Computed values

compound, symmetry, case, functional, result, observed
LaCoSb2, P4/nmm, -, r²SCAN, atomic volume 24.8 Å³/atom, -
Ba3AlAs3 (001) surface, Cmce, -, the study of adsorption in HSE06 (starting from r²SCAN+rVV10's structures), CO adsorption energy (HSE06) -0.25 eV, -
YAl2N3, Cmc21, F_i, "r²SCAN, against HSE06's band edges", donor ionization energy ΔED from the conduction band edge 1.95 eV; deepest defect level measured from the nearest band edge 1.43 eV; acceptor CTL w.r.t. VBM 1.43 eV, -
LaBi3Te6 (001) surface, P21/m, -, r²SCAN+rVV10, surface energy γ 0.37 J/m2, -
bismuth copper oxysulfide (BiCuOS), P4/nmm, -, HSE06 with spin-orbit coupling, calculated E_gap 1.04 eV, "optical gap 1.1 eV (powder, 298 K, approximate, optical absorption spectroscopy)"
Y4AsTe3, Cmmm, -, r²SCAN+rVV10, net spin moment 0.00 μ_B/atom, -
Zr2O, P312, -, r²SCAN, elongation ratio of the Wulff shape 1; particle flatness (Wulff model) 1.064; surface area fraction of the dominant form on the equilibrium crystal shape 40 %; weighted surface energy of the Wulff shape 1.76 J/m2; formation energy of a 5 nm nanoparticle -1.733 eV per atom; sphericity (Wulff construction) 0.94, -
Pt2NiSi, Pnma, -, r²SCAN, atomic volume 13.4 Å³/atom, -
Cd15MnSi16N32, P1, -, r²SCAN, atomic volume 11.8 Å³/atom, -
Zr2TiN, R-3m, -, r²SCAN, elastic shear modulus 67 GPa; tensile modulus 173 GPa, -
Ca7Zr8Ge(BO3)16, R3, -, PBE0, mass density 3.69 g/cm3; decomposition energy (negative if stable) 32 meV per atom, -
Li10Zn4O9, P42/nmc, -, r²SCAN, self-trapped hole (STH) level above Ev 1.19 eV; self-trapping energy for holes 0.313 eV, -